V6O11F [Pm, No. 6] was studied in r2SCAN+U, where its average atomic basin volume of vanadium from Bader analysis equals 7.1 Å3, its average atomic basin volume of oxygen from Bader analysis equals 11.6 Å3 and its average atomic basin volume of fluorine from Bader analysis equals 10.7 Å3.
Within r2SCAN meta-GGA, barium tetrafluorostannate [Cmcm, No. 63] is found to have an average atomic basin volume of barium from Bader analysis of 24.6 Å3, an average atomic basin volume of tin from Bader analysis of 28.1 Å3 and an average atomic basin volume of fluorine from Bader analysis of 17.1 Å3.
K6RaBr8 [Fm-3m] was studied in r2SCAN+rVV10, where its average atomic basin volume of potassium from Bader analysis equals 22.4 Å3, its average atomic basin volume of radium from Bader analysis equals 32.0 Å3 and its average atomic basin volume of bromine from Bader analysis equals 48.2 Å3.
Within r2SCAN meta-GGA, TiV2Se4 [C2/m, No. 12] is found to have an average atomic basin volume of titanium from Bader analysis of 10.1 Å3, an average atomic basin volume of vanadium from Bader analysis of 11.2 Å3 and an average atomic basin volume of selenium from Bader analysis of 26.6 Å3.
Within r2SCAN meta-GGA, CaY2F8 [Fmm2] is found to have an average atomic basin volume of calcium from Bader analysis of 12.4 Å3, an average atomic basin volume of yttrium from Bader analysis of 11.8 Å3 and an average atomic basin volume of fluorine from Bader analysis of 15.5 Å3.
Within r2SCAN meta-GGA, Sr2In5Sn [I4mm, No. 107] is found to have an average atomic basin volume of strontium from Bader analysis of 21.1 Å3, an average atomic basin volume of indium from Bader analysis of 31.9 Å3 and an average atomic basin volume of tin from Bader analysis of 37.6 Å3.
Mg2Au8In [Immm, No. 71] was studied in r2SCAN meta-GGA, where its average atomic basin volume of magnesium from Bader analysis equals 5.5 Å3, its average atomic basin volume of gold from Bader analysis equals 21.8 Å3 and its average atomic basin volume of indium from Bader analysis equals 15.0 Å3.
Within r2SCAN meta-GGA, Mg14CuAl [P-6m2, No. 187] is found to have an average atomic basin volume of magnesium from Bader analysis of 11.7 Å3, an average atomic basin volume of copper from Bader analysis of 43.0 Å3 and an average atomic basin volume of aluminum from Bader analysis of 54.7 Å3.
Within r2SCAN+rVV10, C5H4N2O4Zn [P21/c, No. 14] is found to have an average atomic basin volume of zinc from Bader analysis of 9.4 Å3, an average atomic basin volume of carbon from Bader analysis of 7.7 Å3, an average atomic basin volume of oxygen from Bader analysis of 14.7 Å3, an average atomic basin volume of nitrogen from Bader analysis of 14.7 Å3 and an average atomic basin volume of hydrogen from Bader analysis of 4.6 Å3.
CuPS4 [C2/c, No. 15] was studied in r2SCAN+rVV10, where its average atomic basin volume of copper from Bader analysis equals 14.5 Å3, its average atomic basin volume of phosphorus from Bader analysis equals 10.1 Å3 and its average atomic basin volume of sulfur from Bader analysis equals 29.9 Å3.
Within r2SCAN meta-GGA, LaOS [I4/mmm, No. 139] is found to have an average atomic basin volume of lanthanum from Bader analysis of 20.1 Å3, an average atomic basin volume of oxygen from Bader analysis of 13.0 Å3 and an average atomic basin volume of sulfur from Bader analysis of 28.7 Å3.
Gd3Os4Ge13 [Pm-3n, No. 223] was studied in r2SCAN meta-GGA, where its average atomic basin volume of gadolinium from Bader analysis equals 17.0 Å3, its average atomic basin volume of osmium from Bader analysis equals 20.4 Å3 and its average atomic basin volume of germanium from Bader analysis equals 18.4 Å3.
Within r2SCAN meta-GGA, Ag6ZnAl2 [C2/c, No. 15] is found to have an average atomic basin volume of silver from Bader analysis of 18.8 Å3, an average atomic basin volume of zinc from Bader analysis of 13.5 Å3 and an average atomic basin volume of aluminum from Bader analysis of 10.9 Å3.
Within r2SCAN+U, Cu3Fe2(SeO3)6 [P21/c] is found to have an average atomic basin volume of copper from Bader analysis of 10.6 Å3, an average atomic basin volume of iron from Bader analysis of 7.7 Å3, an average atomic basin volume of selenium from Bader analysis of 15.1 Å3 and an average atomic basin volume of oxygen from Bader analysis of 14.1 Å3.
Within r2SCAN meta-GGA, Bi2ScRhO6 [P21/c, No. 14] is found to have an average atomic basin volume of bismuth from Bader analysis of 16.8 Å3, an average atomic basin volume of scandium from Bader analysis of 8.2 Å3, an average atomic basin volume of rhodium from Bader analysis of 11.7 Å3 and an average atomic basin volume of oxygen from Bader analysis of 12.0 Å3.
Pr6Fe13Bi [I4/mcm] was studied in r2SCAN meta-GGA, where its average atomic basin volume of praseodymium from Bader analysis equals 25.9 Å3, its average atomic basin volume of iron from Bader analysis equals 15.4 Å3 and its average atomic basin volume of bismuth from Bader analysis equals 43.2 Å3.
Ni3Cu [Pmm2] was studied in r2SCAN meta-GGA, where its average atomic basin volume of nickel from Bader analysis equals 10.8 Å3 and its average atomic basin volume of copper from Bader analysis equals 10.6 Å3.
Na6PtF12 [P-1, No. 2] was studied in r2SCAN meta-GGA, where its average atomic basin volume of sodium from Bader analysis equals 8.3 Å3, its average atomic basin volume of platinum from Bader analysis equals 12.6 Å3 and its average atomic basin volume of fluorine from Bader analysis equals 16.0 Å3.
Within r2SCAN meta-GGA, Hf3Zr3ZnSb2 [P-62m] is found to have an average atomic basin volume of hafnium from Bader analysis of 18.7 Å3, an average atomic basin volume of zirconium from Bader analysis of 18.1 Å3, an average atomic basin volume of zinc from Bader analysis of 21.4 Å3 and an average atomic basin volume of antimony from Bader analysis of 30.7 Å3.
RhIrZnSn [F-43m, No. 216] was studied in r2SCAN meta-GGA, where its average atomic basin volume of rhodium from Bader analysis equals 16.5 Å3, its average atomic basin volume of iridium from Bader analysis equals 19.4 Å3, its average atomic basin volume of zinc from Bader analysis equals 10.5 Å3 and its average atomic basin volume of tin from Bader analysis equals 14.0 Å3.
SnClF [Pnma] was studied in r2SCAN+rVV10, where its average atomic basin volume of tin from Bader analysis equals 23.2 Å3, its average atomic basin volume of chlorine from Bader analysis equals 29.5 Å3 and its average atomic basin volume of fluorine from Bader analysis equals 13.4 Å3.
K4Ni(N3)6·2H2O [P-1, No. 2] was studied in r2SCAN meta-GGA, where its average atomic basin volume of potassium from Bader analysis equals 20.0 Å3, its average atomic basin volume of nickel from Bader analysis equals 9.2 Å3, its average atomic basin volume of oxygen from Bader analysis equals 18.7 Å3, its average atomic basin volume of nitrogen from Bader analysis equals 14.1 Å3 and its average atomic basin volume of hydrogen from Bader analysis equals 2.2 Å3.
Within r2SCAN meta-GGA, ordered Zr0.5Ti0.5CuGe2 [P4mm, No. 99] is found to have an average atomic basin volume of zirconium from Bader analysis of 14.2 Å3, an average atomic basin volume of titanium from Bader analysis of 10.7 Å3, an average atomic basin volume of copper from Bader analysis of 12.7 Å3 and an average atomic basin volume of germanium from Bader analysis of 18.8 Å3.
Within r2SCAN+rVV10, Ag2CuAsSe4 [I-4] is found to have an average atomic basin volume of silver from Bader analysis of 22.9 Å3, an average atomic basin volume of copper from Bader analysis of 14.8 Å3, an average atomic basin volume of arsenic from Bader analysis of 18.9 Å3 and an average atomic basin volume of selenium from Bader analysis of 27.9 Å3.
YSc3 [P63/mmc] was studied in r2SCAN meta-GGA, where its average atomic basin volume of yttrium from Bader analysis equals 24.9 Å3 and its average atomic basin volume of scandium from Bader analysis equals 27.4 Å3.
Within r2SCAN+rVV10, SrCaNi3 [P3m1] is found to have an average atomic basin volume of strontium from Bader analysis of 29.3 Å3, an average atomic basin volume of calcium from Bader analysis of 32.0 Å3 and an average atomic basin volume of nickel from Bader analysis of 18.4 Å3.
Mg3CuAg4 [I4/mmm, No. 139] was studied in r2SCAN meta-GGA, where its average atomic basin volume of magnesium from Bader analysis equals 6.1 Å3, its average atomic basin volume of copper from Bader analysis equals 14.8 Å3 and its average atomic basin volume of silver from Bader analysis equals 25.6 Å3.
tellurium trioxide [P6322, No. 182] was studied in r2SCAN meta-GGA, where its average atomic basin volume of tellurium from Bader analysis equals 8.4 Å3 and its average atomic basin volume of oxygen from Bader analysis equals 11.8 Å3.
Within r2SCAN+rVV10, C12H12CdI2N2 [C2/c, No. 15] is found to have an average atomic basin volume of nitrogen from Bader analysis of 13.7 Å3, an average atomic basin volume of hydrogen from Bader analysis of 6.9 Å3, an average atomic basin volume of cadmium from Bader analysis of 17.9 Å3, an average atomic basin volume of carbon from Bader analysis of 9.8 Å3 and an average atomic basin volume of iodine from Bader analysis of 49.6 Å3.
Within r2SCAN+rVV10, W3(PO4)2(P2O7)3 [P-3c1, No. 165] is found to have an average atomic basin volume of tungsten from Bader analysis of 8.6 Å3, an average atomic basin volume of phosphorus from Bader analysis of 3.1 Å3 and an average atomic basin volume of oxygen from Bader analysis of 16.2 Å3.
Within r2SCAN meta-GGA, NbCuGa [I4/mmm, No. 139] is found to have an average atomic basin volume of niobium from Bader analysis of 15.9 Å3, an average atomic basin volume of copper from Bader analysis of 12.9 Å3 and an average atomic basin volume of gallium from Bader analysis of 15.7 Å3.
CaYCuTe3 [P21/m, No. 11] was studied in r2SCAN+rVV10, where its average atomic basin volume of calcium from Bader analysis equals 15.1 Å3, its average atomic basin volume of yttrium from Bader analysis equals 16.0 Å3, its average atomic basin volume of copper from Bader analysis equals 15.4 Å3 and its average atomic basin volume of tellurium from Bader analysis equals 42.5 Å3.